Calculated properties

We ran r²SCAN on LaPdPtIn [P6̄m2] and found that its Pt-site V_zz is 15.4 ×10²¹ V/m² and its electric field gradient asymmetry η at the platinum nucleus is 0.00.

When SrIrCu₂ [R3m] is calculated with r²SCAN, the Ir-site V_zz is 21.0 ×10²¹ V/m² and the electric field gradient asymmetry η at the iridium nucleus is 0.00.

When AuU(PO4)2 [C2/m] is calculated with r²SCAN+U, the Au-site V_zz is -32.9 ×10²¹ V/m², the electric field gradient asymmetry η at the gold nucleus is 0.23, the Au NQCC (absolute value) is 435 MHz and the max. NQR freq. (Au) is 220 MHz.

When ZnIr₂Se₄ [Fd3̄m] is calculated with r²SCAN, the Ir-site V_zz is -12.6 ×10²¹ V/m², the electric field gradient asymmetry η at the iridium nucleus is 0.00, the Ir NQCC (absolute value) is 248 MHz and the max. NQR freq. (Ir) is 124 MHz.

We ran r²SCAN on Y3Mg3Ir2Zn [P-62m] and found that its Ir-site V_zz is 15.0 ×10²¹ V/m², its electric field gradient asymmetry η at the iridium nucleus is 0.00, its Ir NQCC (absolute value) is 295 MHz and its max. NQR freq. (Ir) is 148 MHz.

We ran r²SCAN on Pd₉Au₂Bi [P4/mmm] and found that its Au-site V_zz is 0.87 ×10²¹ V/m², its electric field gradient asymmetry η at the gold nucleus is 0.00, its Au NQCC (absolute value) is 11.5 MHz and its max. NQR freq. (Au) is 5.75 MHz.

We ran r²SCAN on MnPdPt₂ [P4/mmm] and found that its Pd-site V_zz is -1.25 ×10²¹ V/m².

We ran r²SCAN on CaMg₉Au₂ [I4₁/amd] and found that its Au-site V_zz is 10.1 ×10²¹ V/m² and its electric field gradient asymmetry η at the gold nucleus is 0.42.

When Fe₂NiIr [I4/mmm] is calculated with r²SCAN, the Ir-site V_zz is -0.57 ×10²¹ V/m², the electric field gradient asymmetry η at the iridium nucleus is 0.00, the Ir NQCC (absolute value) is 11.3 MHz and the max. NQR freq. (Ir) is 5.64 MHz.

When Ca₂Rh₄AuSb₃ [P4̄m2] is calculated with r²SCAN, the Au-site V_zz is -0.66 ×10²¹ V/m² and the electric field gradient asymmetry η at the gold nucleus is 0.00.

When Pd₂PtSn [P4/mmm] is calculated with r²SCAN, the Pt-site V_zz is -19.1 ×10²¹ V/m² and the electric field gradient asymmetry η at the platinum nucleus is 0.00.

We ran r²SCAN on La₃Ir₂Zn₃ [Cmcm] and found that its Ir-site V_zz is -21.4 ×10²¹ V/m², its electric field gradient asymmetry η at the iridium nucleus is 0.71, its Ir NQCC (absolute value) is 421 MHz and its max. NQR freq. (Ir) is 228 MHz.

We ran r²SCAN on RhPd₆Au [P4/mmm] and found that its Au-site V_zz is 2.34 ×10²¹ V/m², its electric field gradient asymmetry η at the gold nucleus is 0.00, its Au NQCC (absolute value) is 30.9 MHz and its max. NQR freq. (Au) is 15.5 MHz.

When Hf₆IrAl₂ [P6̄2m] is calculated with r²SCAN, the Ir-site V_zz is 50.6 ×10²¹ V/m², the electric field gradient asymmetry η at the iridium nucleus is 0.00, the Ir NQCC (absolute value) is 999 MHz and the max. NQR freq. (Ir) is 499 MHz.

We ran r²SCAN+rVV10 on La₃IrSe₂ [Fddd] and found that its Ir-site V_zz is -44.9 ×10²¹ V/m², its electric field gradient asymmetry η at the iridium nucleus is 0.36, its Ir NQCC (absolute value) is 886 MHz and its max. NQR freq. (Ir) is 452 MHz.

When YPt6B2 [P6/mmm] is calculated with r²SCAN, the Pt-site V_zz is 16.2 ×10²¹ V/m², the electric field gradient asymmetry η at the platinum nucleus is 0.24 and the B-site V_zz is -0.12 ×10²¹ V/m².